Computed values

| compound | system | method | remark | result |
|---|---|---|---|---|
| a free-standing (100) film of 6 cation layers cut from polar orthorhombic (Pca21) Hf0.5Zr0.5O2 | polar axis c, Hf and Zr in alternate planes, with 1 NH3 taken up on each face per 26 Å² cell | r2SCAN+rVV10 | not checked against measurements | d_1,2 (cation layers numbered from the P+ surface) 2.629 Å; d_2,3 (cation layers numbered from the P+ surface) 2.634 Å; d_3,4 (cation layers numbered from the P+ surface) 2.632 Å; d_4,5 (cation layers numbered from the P+ surface) 2.636 Å; d_5,6 (cation layers numbered from the P+ surface) 2.627 Å |
| SiHCl3 + SiH2Cl2 → SiHCl2SiHCl2 + HCl (silylation, gas phase) | - | r2SCAN-D4//ωB97X-D3(BJ) | not checked against measurements | heat of reaction ΔH at 298 K 99.1 kJ/mol |
| hydroxylated monoclinic HfO2(001), with 7.6 bridging OH per nm² | reaction O-H* + O-HfCl3* → (O)2HfCl2* + HCl (later ligand exchange; following O-H* + HfCl4 → O-HfCl3* + HCl; the grafted Hf is bonded to two O and one OH of the surface; one surface proton has also moved), 1.06 nm² cell | transition-state theory on RPBE//r2SCAN+rVV10 | r2SCAN+rVV10 missed its lab check on barriers; may be largely strain; the products lie above the transition state; the saddle may be that of another motion | log10(k/s⁻¹) at 100 °C 1.9; log10(k/s⁻¹) at 200 °C 4.4; log10(k/s⁻¹) at 300 °C 6.1; log10(k/s⁻¹) at 400 °C 7.2 |
| Cu at the Σ7(321)[-111] symmetric tilt GB in bcc Mo | substituting for Mo, 1.08 solute atoms per nm² | DFT (r2SCAN) | - | d_min(Cu-Mo) 2.50 Å; QTAIM (Bader) atomic charge of the Cu solute -0.56 e; expansion normal to the boundary relative to the clean boundary -0.06 Å |
| zinc-blende SiGe | point defect H_{i}, an ordered alloy, charge 0, spin 1/2, about C3v symmetry, nucleus: H with 1 Si at 1.58 Å, part of the defect, 4.33 Å from the atom with the most spin | r2SCAN on HSE06 geometries | this charge is never the stable one; probably depends on the cell's size; sensitive to the k-mesh | site spin magnetisation (Voronoi-cell integration) 0.030 electrons |
| low-cristobalite SiO2 (101) facet terminated by single silanols at 4.9/nm² | surface O atom (bonded to H and Si, and to Hf of the adsorbate; level with the adsorbate-free surface's top heavy atom) beside the adsorbed product of the step Hf-O-H* + Sn(NMe2)4 → Hf-O-Sn(NMe2)3* + HNMe2 (earlier: HfCl4 binds at O-H and loses Cl as HCl, then H2O replaces the grafted group's Cl with OH, releasing HCl (three times)), coverage 0.61 per nm² | r2SCAN on r2SCAN+rVV10 geometries | the product may have lower forms | Bader atomic charge q(O) in the electronic ground state -1.50 e; Bader charge on core-ionised O, counting the hole's positive charge -0.90 e |
| hydrogenated amorphous silicon nitride (SiN:H) with 20% H (modelled as Si44N62H26) | reaction Si-H + H2O → Si-OH + H2 of one molecule with one Si-H bond, lowest found in a search over such bonds | PBE0-D3(BJ) on r2SCAN+rVV10 geometries | barely checked against measurements; the glass is a bond-switching model; probably about 0.2 eV too low, to judge by coupled cluster on molecules | ΔE‡ (relative to the separated gas molecule and glass) 0.70 eV |
| (Ca, F) co-doped rutile TiO2 with 1 Ca replacing Ti and 2 F replacing O in 16 formula units | lowest arrangement found, stress-free, space group P1 | r2SCAN+rVV10 | not checked against measurements; the rutile cell can't hold a distortion that may lower it | ⟨Ti–X⟩ bond length 1.947 Å; shortest nearest-neighbour bond length at Ti sites 1.799 Å; effective CN of Ti atoms 5.7; Δr_max(Ti) from the ideal site 0.23 Å; ⟨Ca–X⟩ bond length 2.184 Å; shortest nearest-neighbour bond length at Ca sites 2.159 Å |